Compound & Space group & Case & Method & Remark & Result \\
\hline
gaseous AsH(OMe) & - & name: hydrido(methoxo)arsenic & ωB97X-D3(BJ) & - & ZPE 1.333 eV; lowest harmonic wavenumber ν̃_min 93 cm⁻¹; ω$_{max}$ (harmonic) 3137 cm⁻¹ \\
the gas-phase dissociative electron attachment e⁻ + TaF4(SMe) → TaF4 + SMe⁻ & - & - & PBE0-D3(BJ)//ωB97X-D3(BJ) & not checked against measurements & minimum energy thermochemically required for the reaction at 0 K 1.53 eV \\
amorphous Al$_{2}$O$_{3}$ surface with an OH density of 7.2 nm⁻² & - & reaction O-H* + Hf(OtBu)4 → O-Hf(OtBu)3* + tBuOH (Hf(OtBu)4 = tetrakis(tert-butoxo)hafnium), surface cell area 2.22 nm² & ωB97M-V//r2SCAN+rVV10 & r2SCAN+rVV10 missed its lab check on barriers; an approximate top, which may be no true saddle; includes a surface proton's move; one patch of a glass that a learned potential made; other bonds change too; the slab has a lower form & transition-state energy relative to the adsorbed state 0.20 eV \\
Si(nPr)Cl3 adsorbed on amorphous SiO2 with 4.1 Si-CH3 per nm² & - & non-dissociative adsorption, θ = 0.69 nm⁻² & rev-vdW-DF2//r2SCAN+rVV10 & not checked against measurements; one small patch, and a learned potential made the glass & electronic adsorption energy ΔE$_{ads}$, exothermic negative -0.52 eV \\
Si(OH)$_{2}$F-H + H$_{2}$O$_{2}$ reaction (Si–H oxidation, aqueous) & - & with 3 extra water molecules treated explicitly, 1 mol L⁻¹ etchant, oxidation via a multistep mechanism & DLPNO-CCSD(T)/CBS//B3LYP-D4 plus ωB97M-V/SMD solvation & this method missed its lab check & maximum Gibbs energy rise from the reactants or any minimum to a later transition state at 25 °C 108.6 kJ mol⁻¹; log10 of the per-bond transition state theory rate in s⁻¹ at 25 °C in 1 M etchant -6.2 \\
SiH$_{2}$Cl$_{2}$ adsorbed on fluorinated bixbyite In$_{2}$O$_{3}$(111) with 3.4 bridging F per nm² & - & non-dissociative adsorption, θ = 0.56 nm⁻² & HSE06-D3//r2SCAN+rVV10 & not checked against measurements; partly dissociated, with a bond stretched by over 18%; at best metastable, as a reacted form is lower in r2SCAN+rVV10; a bond of the surface opens & electronic adsorption energy ΔE$_{ads}$, exothermic negative -1.58 eV \\
ZrO$_{2}$($\bar{1}$11) (monoclinic, hydroxylated, bridging OH at 4.5 nm⁻²) & - & Zr atom (in C9H24N3Zr; bonded to 3 N, and to 2 O of the surface) of the adsorbed product of the step O-H* + Zr(NEtMe)4 → O-Zr(NEtMe)3* + HNEtMe, at a coverage of 0.75/nm² & PBEsol ΔSCF on r2SCAN+rVV10 geometries & its lab check passed, but had no case like this; the product may have lower forms; less sure for a transition metal in a compound & Zr 3d5/2 chemical shift referenced to the substrate's own Zr 3d5/2 line -0.78 eV \\
cubic aluminium arsenide (AlAs) & F$\bar{4}$3m & As substituting for Al at the (110) antiphase boundary, after a lateral shift from the ideal structure, charge state 0 & r2SCAN & - & shortest interatomic distance from As at the site adjacent to the fault plane (closest site) 2.445 Å; nearest-neighbor distance of As far from the fault 2.601 Å; relaxation volume far from the fault 9.1 Å3 \\
pristine MgO(100) after adsorption of 8.5 HBr/nm² & - & 1.41 nm² supercell & r2SCAN+rVV10 & a rebuilt layer, which a real surface needn't reach & mean Bader atomic charge q$_{B}$ of added Br bonded to 2 neighboring Mg, one or more of them over 0.6 Å higher than the Br -0.84 e; mean bond length d_Br–Mg of an added Br atom bound to 2 Mg with at least one of them over 0.6 Å higher than itself 2.591 Å \\
product complex of the gas-phase protolysis Ir(EtCp)(cod) + HI → Ir(cod)I + EtCpH & - & singlet; EtCpH: 1-ethylcyclopentadiene, cod: 1,5-cyclooctadiene & ωB97X-D3(BJ) & - & relative entropy at 298 K and 1 bar (vs. separated reactants) -163.8 J/(mol K); q$_{Hirshfeld}$ (first reactant fragment) 0.21 e \\
bare Co(0001) surface & - & surface Co atom (bonded to 9 Co, and to 2 C and Co of the adsorbate; 0.3 Å above the adsorbate-free surface's top heavy atom) beside reacted CoCp2 (split into C10H8Co (on Co) and 2 × H (on Co)), at a coverage of 1.19/nm² & r2SCAN ΔSCF on r2SCAN+rVV10 geometries & its lab check passed, but had no case like this; other products may be lower; about the mean of a spin-split line & Co 2p3/2 chemical shift referenced to the substrate's own Co 2p3/2 line -0.20 eV; initial-state part of BE(Co 2p3/2) − BE(substrate Co 2p3/2) -0.18 eV; core-hole screening contribution to the Co 2p3/2 BE shift relative to the substrate signal -0.02 eV \\
RhCl(PF3) adsorbed on Rh(111) precovered with 2.0 CN per nm² & - & 1.01 nm² cell & r2SCAN+rVV10//rev-vdW-DF2 & the same calculation in rev-vdW-DF2 missed its lab check on clean surfaces; the slab's lower magnetic state isn't used & formation energy E$_{f}$ with respect to solid rhodium and gaseous HCl, HF, PH$_{3}$ and H$_{2}$ -4.27 eV; ΔE$_{ads}$ relative to the clean surface (positive = weaker adsorption) -0.41 eV \\
process AsO(OH)(g) + e⁻ → As(OH)(g) + O⁺(g) + 2e⁻ & - & - & PBE0-D3(BJ)//ωB97X-D3(BJ) & not checked against measurements & minimum energy thermochemically required for the reaction at 0 K 19.23 eV \\
amorphous In-Ga-Zn oxide (In:Ga:Zn = 10:1:1) & - & O atom (bonded to 4 In; 2.94 Å from the defect) at an O vacancy (charge 0; the missing O was bonded to 4 In; nearest metals In at 1.9 Å, In at 2.1 Å, In at 2.3 Å, In at 2.3 Å and In at 3.4 Å) & LAK on r2SCAN geometries & such values missed their lab check; a learned potential made the glass & ¹⁷O quadrupole coupling constant (C_Q) 2.45 MHz \\
O_S in free-standing puckered monolayer GeS & - & - & r2SCAN+rVV10 & such values missed their lab check & (0/1-) thermodynamic transition level above the valence band edge 2.17 eV; (0/1-) thermodynamic transition level below the conduction band edge -0.19 eV; charge-state transition energy E(0/-1) on the absolute vacuum scale -3.17 eV \\
clean (001) surface of C54-type TiSi$_{2}$ & - & reaction Ru(tmm)(CO)3 → Ru(tmm)(CO)2* + CO* (Ru(tmm)(CO)3 = tricarbonyl(trimethylenemethane)ruthenium) at a full inhibitor layer of butanethiol (bound by BuSH → C4H9S* + H*; 5.1 per nm²), less one molecule per cell,, 1.57 nm² periodic slab, gas held at 10 Pa & transition-state theory on optB88-vdW//r2SCAN+rVV10 & not checked against measurements; from a constrained structure, not a true saddle; the slab has a lower form; with estimated vibrations & log10 of the forward rate constant from the adsorbed state (s⁻¹) at 250 °C -2.0 \\